- yttrium-doped wurtzite AlN (33.3% of cation sites), (0001) film at -2% biaxial strain, one quasi-random Al32Y16N48 cell, uniform polarization reversal through the layered hexagonal structure: HSE06 on r²SCAN+rVV10 geometries theoretical band gap (at the transition state) 3.2 eV
- amorphous indium gallium zinc oxide (In:Ga:Zn = 10:1:1 in atomic ratio) with interstitial hydrogen, 177-atom sample no. 1: DD-PBE0 + transition-state theory with r²SCAN prefactors (remark: a learned potential made the glass; the activation energy is too high, to judge by measurements) log10 of the defect's diffusivity in cm²/s (charge +1, at 100 °C) -22.4, log10 of the defect's diffusivity in cm²/s (charge +1, at 200 °C) -17.8, log10 of the defect's diffusivity in cm²/s (charge +1, at 300 °C) -14.9, log10 of the defect's diffusivity in cm²/s (charge +1, at 400 °C) -12.7
- zirconium disilicide in Cmcm, free-standing (001) slab, 1.1 nm thick,, 6 atomic layers, 300 K, current along [1-10]: PBEsol on rescaled r²SCAN geometries (remark: not checked against measurements) ballistic conductance per width 3.87 G₀/nm, ballistic conductance per cross-sectional area 0.275 ×10¹⁵ S/m², ratio to the bulk's ballistic conductance per area 1.14, ratio to the bulk's conductivity (at the same constant relaxation time) 1.12
- exit-channel complex of the gas-phase HfI4 + Si2Cl6 → Hf(SiCl3)I3 + SiCl3I silylation, singlet: r²SCAN-D4//ωB97X-D3(BJ) (remark: not checked against measurements) enthalpy at 298 K relative to the separated reactants 99.4 kJ/mol
- diffusive transport of magnesium in the bulk of aluminum: DFT (r2SCAN) (remark: this method missed its lab check) activation energy including any defect formation 1.44 eV
- amorphous SrTiO3, reaction Sr-O + NH3 → Sr-NH2 + H-O of one molecule with one Sr-O bond, lowest found in a search over such bonds: r²SCAN+rVV10 (remark: this method missed its lab check on reaction energies; a learned potential made the glass; the search is unsure in glasses with a metal; the attacked bond doesn't fully break) reaction energy (from the free gas and the empty glass, negative if favourable) 0.08 eV
- H-terminated Ge(001)-(2×1) except at the reaction site, reaction BCl2* + H* → BCl* + HCl(g) (elimination from an adsorbed fragment; the group's Cl leaves with the other site's H, and its B atom bonds to that site) at neighbouring atoms of two dimers in one row (Ge-BCl2 and Ge-H), 2.56 nm² cell: transition-state theory on r²SCAN+rVV10 (remark: not checked against measurements; a higher saddle may lie on the way) log10 of the rate constant of crossing the barrier in s⁻¹ (300 °C) -9.1, log10 of the rate constant of crossing the barrier in s⁻¹ (400 °C) -5.7, log10 of the rate constant of crossing the barrier in s⁻¹ (500 °C) -3.2
- CoCl2(10-14) plus one CoCl2 unit, reaction Co* + DME(g) → Co(DME)* (DME = 1,2-dimethoxyethane) at the added Co atom (originally bonded to 4 Cl), 1.49 nm² cell: HSE06-D3(BJ)//r²SCAN+rVV10 (remark: not checked against measurements) reaction energy of the ligand's uptake -1.70 eV